[DFT-PBEsol] MgIr2Zn (space group Fm-3m): volume = 13.9 Å³/atom
[DFT-r2SCAN] Heusler SnTiFe2: largest atomic moment = 2.19 μB, magnetisation = 0.00 T, size of the spin polarisation at Fermi level = 0.0 %
[DFT-HSE06] SrTl2S2 (space group R-3m, rhombohedral): computed least direct gap = 2.13 eV
[Boltzmann transport at a constant relaxation time (r²SCAN's bands fitted to HSE06's, with spin-orbit coupling)] Rb2KAu3As2 (space group R-3m), temperature: 600, bands: hse06, doping: 20: Seebeck coefficient with 10²⁰ holes per cm³ at 600 K from the bands alone = 312 μV/K, conductivity mass with 10²⁰ holes per cm³ at 600 K = 1.08 mₑ, complexity factor with 10²⁰ holes per cm³ at 600 K = 3.8, peak power factor with holes at 600 K for 10 fs = 38.2 μW/(cm K²), peak power factor with holes at 600 K for 10 fs along the best axis = 46.8 μW/(cm K²), ratio of the best axis's peak power factor with holes at 600 K to the worst axis's at that doping = 1.4
[HSE06, of the electrons alone, at long wavelengths] K2PtC4N4 (space group P2_1/c, monoclinic): birefringence = 0.202, refractive index = 1.515
[DFT-r2SCAN] PtNb2 (space group Cmmm, orthorhombic): formation energy = -0.53 eV/atom
[DFT-PBEsol] PdPb (space group Pm-3m): computed band gap = 0.00 eV
[DFT-HSE06] SnAlLiTe4 (space group I-4, tetragonal): computed least direct gap = 1.72 eV
[DFT-r2SCAN] NaLiY2O4 (space group C2): static dielectric constant = 22.2
[DFT-HSE06] Na2Li(SH)3 (space group Cm): computed least direct gap = 4.65 eV
[r²SCAN+D4] BiTeI (space group P3m1, trigonal): volume = 39.0 Å³/atom
[r²SCAN+rVV10] HgIF (space group R3m): magnetic moment = 0.00 μB/atom